## CuAl3P2Se2 (space group P-4m2, tetragonal)
PET-OMAD-S (machine-learned potential) results
enthalpy of formation: -0.59 eV/atom

## Li2HgSiSSe3 (space group Cm, monoclinic)
PET-MAD-S 1.6 (machine-learned potential) results
modulus of rigidity (Hill average): 18.09 GPa
VRH Young's modulus: 46.92 GPa
isotropic Poisson ratio (VRH): 0.297
speed of sound (longitudinal, polycrystalline): 3.695 km s⁻¹
isotropic aggregate VS: 1.986 km s⁻¹
Debye characteristic temperature from elastic data: 231.6 K

## half-Heusler NbIrGe, +3% uniaxial strain along [111]
DFT (PBEsol) results
strain energy per atom: 11.60 meV per atom
σ_uniaxial (tensile > 0): 7.138 GPa

## La2PdZnAs2O2 (space group P-4m2, tetragonal), +1.6% biaxial strain in the (110) plane
DFT (PBEsol) results
density of states within about 0.2 eV of the Fermi energy: 0.449 states/eV per atom
strain energy per atom: 3.775 meV per atom
average in-plane stress (tensile positive): 2.063 GPa

## Nb3Pd (space group Pm-3n, cubic)
DFT (PBEsol) results
largest normal-mode wavenumber at the simulation cell's Brillouin-zone center: 244.2 1/cm
isotropic Poisson ratio (VRH): 0.335
speed of sound (longitudinal, polycrystalline): 5.662 km s⁻¹
isotropic aggregate VS: 2.821 km s⁻¹
Debye characteristic temperature from elastic data: 367.6 K

## N2S3O2 (space group C2/c, monoclinic), at 4 GPa
r2SCAN+D3(BJ) results
frequency of the lowest Γ-point optical mode (negative values denote imaginary frequencies): 49.92 1/cm

## CaLaPrZn (space group I4/mmm, tetragonal)
DFT (PBEsol) results
density of states within about 0.2 eV of the Fermi energy: 2.935 states/eV per atom
electron spin polarization in an energy window around EF: 70.11 %
maximum local spin moment: 2.233 μB

## RuPdSi2 (space group Pmc2_1, orthorhombic)
PBEsol+DMFT results
long-time d-shell moment in the paramagnet (maximum over sites): 0.037 μB
instantaneous d-shell moment (maximum over sites): 1.399 μB
effective mass enhancement: 1.047